Computed values

(101)-oriented α-cristobalite SiO2 with a single-silanol surface concentration of 4.9 × 10¹⁴ cm⁻², O atom (in C2H7O3Si; bonded to O and Si) of the adsorbed product of the step O-SiHMe2* + O3 → O-SiMe2(OOOH)* (earlier: SiH2Me2 binds at O-H and loses H as H2), coverage 0.61 × 10¹⁴ cm⁻² by r²SCAN ΔSCF on r²SCAN+rVV10 geometries (remark: its lab check passed, but had no case like this; the product may have lower forms) -> O 1s core-level binding energy (CLBE, from the surface's pre-adsorption vacuum level, aligned to one measured peak) 538.45 eV, binding energy offset of the oxygen 1s photoemission peak from the substrate's own peak 0.48 eV, initial-state contribution to the substrate-referenced oxygen 1s binding-energy shift 0.83 eV, core-hole screening contribution to the O 1s BE shift relative to the substrate signal -0.35 eV
3C-silicon carbide, O_{C}-B_{C} associate, 3C polytype, charge +1, Cs symmetry, local vibrational mode: the only one, mainly a stretch of Si-B by PBEsol at r²SCAN's lattice (remark: may lie within the host's longitudinal optical band) -> harmonic vibrational frequency 948 cm^-1
Si(001)-(2×1):H surface (termination intact outside the sites involved), band of the rock of SiH3 bonded to Si (2 modes per cell) at the reacting site after the step SiH3CH3(g) → SiH3* + CH3* (at the two atoms of one dimer (bare Si and bare Si)), A_cell = 2.4 nm² by r²SCAN+rVV10 (remark: not checked against measurements; the product may have lower forms) -> IR intensity per cell from the dynamic dipole normal to the surface 0.6 km/mol
dissociation of adsorbed CH3CH2OH into adsorbed CH2CH2OH and H on N(CH3)2-precovered Mo(110) (4.5 N(CH3)2 per nm²), lateral cell area: 1.12 nm² by optB88-vdW//rev-vdW-DF2 (remark: the same calculation in rev-vdW-DF2 missed its lab check on clean surfaces' barriers; the layer rearranges into a higher form than its reference, and a lower one may exist; it binds differently on the clean surface) -> ΔΔE_TS (covered − clean, each vs. gas phase) 0.81 eV
ordered ZnSe0.25S0.75 in P-43m, Ru_{Zn}, ordered phase of the alloy by r2SCAN (remark: this charge state isn't settled) -> shortest Ru–S separation, defect charge 0 2.37 Å, Δr(Ru) from the lattice site, q = 0 0.10 Å
β-Si3N4(0001) with 6.0 NH2 and 6.0 NH per nm², reaction N-H* + Al2Me6 → N-Al2Me5* + CH4 (first ligand exchange), 1.50 nm² cell by HSE06-D3(BJ)//r²SCAN+rVV10 with a ωB97M-V cluster correction (remark: not checked against measurements) -> overall reaction energy ΔE (isolated reactants → isolated products) -0.87 eV, reaction energy ΔEr before product desorption, referenced to the separated reactants -1.08 eV, E_des of the gas-phase product 0.21 eV
isolated Ni adatom on strained Ir(111) (in-plane εxx = εyy = −1.5%) by r²SCAN+rVV10 (remark: not checked against measurements) -> lowest hopping diffusion barrier 0.246 eV
reaction H2O* + O* → 2 OH* on Si-terminated TaSi2(10-12) precovered with 11.8 O per nm², lateral cell area: 1.53 nm² by RPBE//rev-vdW-DF2 (remark: not checked against measurements; the surface itself rearranges; the layer rearranges into a lower form than its reference; the layer has a lower arrangement that the search missed) -> reaction energy E_rxn, non-interacting separate adsorbates -1.65 eV
reaction NiCp(NO)* → Ni(NO)* + (Cp)* on Ni-terminated δ-Ni2Si(100) (axes b < a < c) precovered with 7.6 H per nm², lateral cell area: 1.05 nm² by r²SCAN+rVV10//rev-vdW-DF2 (remark: the same calculation in rev-vdW-DF2 missed its lab check on clean surfaces' barriers; the barrier may be too high, as the path starts above the reactants' lowest state; the layer rearranges into a higher form than its reference, and a lower one may exist) -> apparent activation barrier, referenced to the gas-phase reactant -1.20 eV
rutile tin dioxide, Mn_{Sn}, charge +1, spin 2, about C2v symmetry, nucleus: O with 1 Mn at 1.92 Å and 2 Sn at 2.09 to 2.11 Å, 1.92 Å from the atom with the most spin, mean of 4 alike by r²SCAN on HSE06 geometries (remark: in a test radical the isotropic part was over 25% off the all-electron value) -> ¹⁷O isotropic hyperfine coupling constant -2.96 MHz, electron–nuclear dipolar coupling constant T for ¹⁷O (A∥ = A_iso + 2T) -4.47 MHz
amorphous In-Ga-Zn-O (In:Ga:Zn = 1:3:2), O atom (bonded to 2 Ga and 1 Zn; 2.12 Å from the defect) at an O vacancy holding one H (charge +1; as H on metal; the missing O was bonded to 2 Ga and 1 Zn; nearest metals Ga at 1.8 Å, Zn at 2.0 Å, Ga at 2.8 Å, Zn at 3.3 Å and Ga at 3.5 Å) by r2SCAN (remark: not checked against measurements; a learned potential made the glass; includes a lasting rearrangement of the glass; without the cell's charged background, about 0.2 eV higher per unit of positive charge; with the core hole its sign may differ) -> O 1s BE shift (initial state only) vs. mean O BE of the defect-free film 0.21 eV, initial-state O 1s core-level binding energy shift relative to the same atom in the defect-free structure 0.09 eV
reactant complex of the gas-phase protolysis Mo((CH3)3CN)2Cl2 + N2H4 → Mo((CH3)3CN)2(NH2NH)Cl + HCl, spin multiplicity 1 by ωB97X-D3(BJ) -> r_H–Cl (bond formed during the reaction) 2.56 Å, H-Cl MBO (bond formed on reaction) 0.04
Ga-Zn-O in the amorphous phase (Ga:Zn at. ratio 5:1), O atom (bonded to 3 Ga; 3.19 Å from the defect) at an O vacancy (charge +2; the missing O was bonded to 3 Ga; nearest metals Ga at 1.9 Å, Ga at 2.6 Å, Ga at 2.8 Å, Ga at 3.0 Å and Ga at 3.0 Å) by LAK on r²SCAN geometries (remark: such values missed their lab check; a learned potential made the glass; includes a lasting rearrangement of the glass) -> ¹⁷O NMR quadrupolar coupling parameter C_Q 4.75 MHz
RuO2 (ruthenium(IV) oxide) in P42/mnm, N interstitial migration, resting state: N_O + kicked-out O by RPBE + harmonic transition-state theory on rescaled r²SCAN geometries and vibrations (remark: not checked against measurements; run without spin, though r2SCAN would give the crystal moments; most of the impurity would be trapped at vacancies, so a measured diffusivity would be lower) -> log₁₀[D(100 °C)/(m² s⁻¹)] -23.7, log₁₀[D(400 °C)/(m² s⁻¹)] -16.1, log₁₀[D(800 °C)/(m² s⁻¹)] -12.5, apparent activation energy of the diffusion coefficient at 400 °C 1.28 eV, log₁₀ of the diffusivity prefactor in m²/s at 400 °C -6.5
thermal atomic layer deposition of NiSi on the mixed Ni/Si-terminated (010) surface of NiSi, indexed with b < a < c, using alternating Ni(Me-amd)2 and SiH2Cl2 pulses, Ni(Me-amd)2 first, doses: 10 Pa for 2 s then 100 Pa for 10 s, with 5 s purges, Me-amd: N,N'-dimethylacetamidinate by a mean-field microkinetic model on r²SCAN+rVV10//rev-vdW-DF2 (worse than guessing on published processes) (remark: this model missed its lab check; growth from the precursor alone may be false; the precursor already loosens a ligand as it lands; the model has no sink for the precursor's carbon, so any that stays limits growth; some by-products' volatility is assumed; saturation is unsure, as dense layers rebuild the surface; unlimited, CVD-like growth from an endless supply of gas, off the film's composition, with solid Si3N4 favoured; the outcome rests on a by-product's vapour pressure, which is very unsure) -> net Ni deposition per ALD cycle at 400 °C 240 atoms/nm², net Si deposition per ALD cycle at 400 °C 26 atoms/nm²
non-polar orthorhombic (Pbcn) HfO2 with Mg on 6.25% of the cation sites and Mo on 6.25% of the cation sites, stress-free, one quasi-random Hf28Mg2Mo2O64 cell by LDA (remark: not checked against measurements) -> energy relative to the polar orthorhombic Pca2_1 phase 95.4 meV per formula unit
zinc blende gallium phosphide, As_{i}, -1 charge state, 1 × 10²⁰ defects per cm³, excluding phonon scattering by free carriers by r²SCAN + T-matrix and Boltzmann transport (remark: this method missed its lab check on dopants that give free carriers; the defect's scattering is probably a little low) -> kL (T = 200 K) 31.6 W m⁻¹ K⁻¹, kL (T = 400 K) 19.0 W m⁻¹ K⁻¹, kL (T = 600 K) 14.2 W m⁻¹ K⁻¹
CH3CH2O adsorbed on Rh(111) with a precoverage of 3.0 PF3 nm⁻², lateral cell area: 1.01 nm² by rev-vdW-DF2 (remark: this method missed its lab check on clean surfaces) -> formation energy relative to CH4(g), H2O(g) and H2(g) 1.11 eV, E_ads − E_ads(clean surface), positive if weaker -0.08 eV
Pt(111) (clean surface), O atom (bonded to 3 Pt of the surface) of the adsorbed product of the step OMe* → O* + CH3* (earlier: OMe is adsorbed alone), coverage 0.94 × 10¹⁴ cm⁻² by PBEsol ΔSCF on r²SCAN+rVV10 geometries (remark: the program warned about the relaxation's electronic state; the product may have lower forms) -> O 1s binding energy (referenced to the Fermi level, calibrated to one measured line) 530.23 eV
wurtzite aluminum nitride, vanadium replacing Al, μ_tot(q = +1) = 1 μB, μ_tot(q = 0) = 2 μB by DD-r²SCAN (remark: such values missed their lab check) -> vertical emission energy for radiative capture of an electron by the defect in charge state +1 3.22 eV, vertical defect-to-conduction-band transition energy, initial charge 0 4.96 eV, Eem for hole capture at q = 0 (vertical, if radiative) 1.69 eV, E_opt (vertical), hole photoionization to the valence band from charge +1 3.43 eV
gaseous SnH2(NH3), name: amminedihydridotin by binary-encounter-Bethe (BEB) theory on G0W0 levels//ωB97X-D3(BJ) (remark: not checked against measurements) -> incident electron energy at maximum ionization cross section 53 eV
ordered Hf0.5Zr0.5O2 in Pc, Y_{Hf}-La_{Hf} associate, polar orthorhombic phase, Hf and Zr in alternate (001) planes, charge -1, spin 1/2, about C1 symmetry, nucleus: Y with 8 O at 2.15 to 2.94 Å, part of the defect, 2.22 Å from the atom with the most spin by PBEsol on HSE06 geometries (remark: this charge is never the stable one) -> Voronoi spin population of the atom -0.004 electrons
5-fold site of α-AlF3(01-12), reaction Al(CF3COO)2* + F* + CF3COOH(g) → Al(CF3COO)3* + HF(g) at a top Al atom (originally bonded to 5 F), A = 1.92 nm² per surface cell by HSE06-D3(BJ)//r²SCAN+rVV10 (remark: not checked against measurements; a state may be metastable) -> reaction energy of the ligand's uptake 0.93 eV
acetic acid adsorbed on GaN(10-10), with one OH on each top Ga and one H on each top N, intact molecule, surface coverage 1.01 nm^-2 by RPBE-D3//r²SCAN+rVV10 (remark: not checked against measurements) -> adsorbate binding energy Eb (more negative = stronger binding) -0.80 eV